DFT results

MgB2C2 [I4/mcm]
functional: mTASK
remark: doubtful
directionally averaged hole effective mass (harmonic mean): 0.399 m0

Ir$_{4}$Ni [R-3m], under biaxial strain of -3% in the (0001) plane
functional: PBEsol
electronic DOS in a window of about ±0.2 eV centered on the Fermi energy: 1.149 states/eV per atom
energy difference ΔE with respect to the unstrained lattice: 66.07 meV per atom
⟨σ$_{∥}$⟩ (tension positive): -28.11 GPa

Sc$_{2}$InN$_{3}$ [Immm], under biaxial strain of -0.8% in the (010) plane
functional: PET-MAD-S 1.6 (machine-learned potential)
V/N: 11.6 Å^3/atom

Zr$_{3}$Ru [Immm]
functional: RPA@r2SCAN
formation energy from the elements: -0.30 eV/atom

Zr$_{2}$CoSi$_{2}$ [C2/m], uniaxial strain ε = -0.8% along [010]
functional: r2SCAN
cell parameter a: 9.949 angstrom
b: 3.839 angstrom
cell length c: 9.457 angstrom
density: 6.235 g/cm³
average nearest-neighbor distance: 2.461 angstrom
shortest Co–neighbor distance in the first coordination shell: 2.249 angstrom

ordered Sc$_{0.5}$In$_{0.25}$Ga$_{0.25}$N [P4mm]
functional: evGW0@r2SCAN
computed E$_{g}$^dir: 1.792 eV

YScCu$_{6}$ [P4/mmm]
functional: r2SCAN
V/N: 15.0 Å^3/atom

In$_{4}$BP$_{5}$ [R3m]
functional: MS1
formation energy from the elements: 0.00 eV/atom